Computed values

| crystal | space group | system | method | remark | bulk modulus [GPa] |
|---|---|---|---|---|---|
| ZrTi$_{7}$N$_{4}$ | Imm2, orthorhombic | - | DFT (PBEsol) | - | 212 |
| BaSr$_{2}$Mg | P4/mmm, tetragonal | - | MACE-MPA-0 (machine-learned potential) | - | 14 |
| LaPtAl$_{3}$ | I4mm, tetragonal | - | DFT (PBEsol) | - | 98 |
| Li2MgBr2Cl2 | Cmmm | - | WC | - | 24 |
| Au$_{2}$SnInSb | P3m1, trigonal | - | hybrid DFT (HSE06) | doubtful: it relaxed to a cell whose proportions differ from the given one's by over 8% | 69 |
| ZnGeIn$_{4}$O$_{8}$ | R3m, rhombohedral | - | SevenNet-l3i5 (machine-learned potential) | - | 127 |
| MgScB$_{4}$ | Pmma, orthorhombic | superlattice period 2 + 2 | DFT (PBEsol) | - | 176 |
| NbAu$_{4}$ | C2/m, monoclinic | - | DFT (r2SCAN) | - | 174 |